{"formula": "NbPd", "sg": "Pmma", "xc": "LDA", "volume [Å³ per atom]": 15.4}
{"formula": "ordered Hf0.5Zr0.5Mo2", "sg": "F-43m", "xc": "MS2", "volume [Å³ per atom]": 17.9}
{"formula": "InBPSb", "sg": "Pmm2", "xc": "LDA", "volume [Å³ per atom]": 20.1}
{"formula": "LaMg2Ag4", "sg": "I4/mmm", "xc": "HSE06", "volume [Å³ per atom]": 21.2}
{"formula": "P2Se", "sg": "P21/m", "xc": "LDA", "volume [Å³ per atom]": 19.7}
{"formula": "Hf2RuSi2", "sg": "Immm", "xc": "HSE06", "volume [Å³ per atom]": 16.2}
{"formula": "PbLaAuSeTe2", "sg": "Cmcm", "xc": "HSE06", "volume [Å³ per atom]": 29.7}
{"formula": "Sc2InC", "sg": "R3m", "xc": "r2SCAN+rVV10", "volume [Å³ per atom]": 18.3}
{"formula": "ordered Hg0.5Zn0.5Se0.5Te0.5", "sg": "R3m", "xc": "SevenNet-l3i5+D3(BJ) (machine-learned potential)", "volume [Å³ per atom]": 28.9}
{"formula": "MgBi2O4", "sg": "C2/m", "xc": "CHGNet 0.3.0 (machine-learned potential)", "volume [Å³ per atom]": 15.3}
{"formula": "SnGe4Pb7", "sg": "P3m1", "xc": "vdW-DF3-opt1", "volume [Å³ per atom]": 27.9}
{"formula": "Au2Cd3", "sg": "P-3m1", "xc": "optB88-vdW", "volume [Å³ per atom]": 21.9}
{"formula": "Cu3Ir4Ga2", "sg": "P-3m1", "xc": "PBEsol", "volume [Å³ per atom]": 13.1}
{"formula": "Pt4S2Se5Te", "sg": "P3m1", "case": "+0.5% biaxial strain in the (0001) plane", "xc": "rVV10", "volume [Å³ per atom]": 21.7}
{"formula": "TaZr2Mn", "sg": "Immm", "xc": "r²SCAN", "volume [Å³ per atom]": 18.1}
{"formula": "Cs4TlF5", "sg": "I4", "xc": "PBEsol", "volume [Å³ per atom]": 25.4}